DFT results

The (100) surface plane of orthorhombic CsO3Cl [Pmn21] (16.4 Å thick film) was studied in GGA-PBEsol, where its ionization energy equals 6.26 eV. Within DFT-LDA, a neutral vacant germanium site (site 1 of 2) in tetragonal ordered Hf0.5Zr0.5GeO4 [I-4] (24-site supercell, all Δμ = 0 relative to the elemental phases) (remark: doubtful: it includes the strain energy of another functional's geometry) is found to have a defect formation energy of 11.40 eV. Within r2SCAN meta-GGA, neutral nitrogen at an interstitial site in rhombohedral Hf2CO [R-3m] (28-site supercell, all Δμ = 0 relative to the elemental phases) (remark: doubtful: it includes the strain energy of another functional's geometry) is found to have a defect formation energy of -1.49 eV. The (110) surface plane of tetragonal ordered Zn0.5Cd0.5O [P4/mmm] (9.0 Å thick film) was studied in GGA-PBEsol, where its surface energy equals 0.51 J/m2. orthorhombic ordered PdSn0.5Ge0.5 [Pmn21] was studied in DFT-LDA, where its volume equals 17.0 Å³/atom. Within r2SCAN meta-GGA, a neutral vacant cadmium site in tetragonal ordered CdTe0.5Se0.5 [P-4m2] (32-atom host supercell) is found to have a mean outward shift of the defect site's first shell of neighbours of -0.206 Å and a largest shift of a host atom of 0.325 Å. Within GGA-PBEsol, substitutional nitrogen on the oxygen site (site 3 of 3) in orthorhombic SiO2 [Ima2] (6.25% N doping) is found to have a net spin moment of the cell of 1 μB and a largest spin moment on one atom of 0.499 μB. Substitutional silicon on the phosphorus site in tetragonal ZnSnP2 [P-4m2] (1 out of 16) was studied in r²SCAN+D3(BJ) (remark: doubtful), where its substitution energy equals 1.69 eV. Within GGA-PBEsol, the (10-11) surface plane of R8 Si [R-3] (film thickness: 19.6 Å, termination: H) is found to have a distance between the film's outermost nuclei other than H of 18.60 Å and a shortest distance between two atoms other than H of 2.323 Å. A neutral vacant germanium site (next to 4 Ge) in monoclinic Ge5Si [Cm] (30-atom supercell at +1% (001) epitaxial strain) was studied in GFN1-xTB (tight binding), where its computed gap between filled and empty levels equals 0.000 eV. Within PBE+D3(BJ), 1T-PtSSe is found to have a mean Fermi velocity of 4.122 10⁵ m/s. A neutral Si vacancy in In2Si2O7 [C2/m] (33-atom cell, from the pure elements) was studied in GGA-PBEsol (remark: doubtful: it includes the strain energy of another functional's geometry), where its defect formation energy equals 15.62 eV. A sheet of orthorhombic SnSe [Pnma] (N = 2 layers) was studied in rev-vdW-DF2, where its hole mass (harmonic mean over directions) equals 0.190 m_e. monoclinic ordered Zr0.25Ti0.75Ga0.25Al0.75 [Pm] was studied in GGA-PBE, where its computed band gap equals 0.00 eV. The (110) surface plane of tetragonal ScAg2 [I4/mmm] (5.0 Å thick film) was studied in GGA-PBE, where its work function equals 3.80 eV. Within AM05, monoclinic ordered PtNiSi0.5Ge1.5 [Pm] is found to have a density of states within about 0.4 eV of the Fermi level of 0.337 states/eV per atom.